According to HSE06 on r²SCAN geometries, an In atom (bonded to 6 O at 2.04 to 2.36 Å) in amorphous phase of InGaZnO4 (270 K/ps quench) (defect-free, quenched sample 5) (remark: such values missed their lab check, which had only other elements; a learned potential made the glass) has a quadrupole coupling C_Q of ¹¹⁵In of -155 MHz.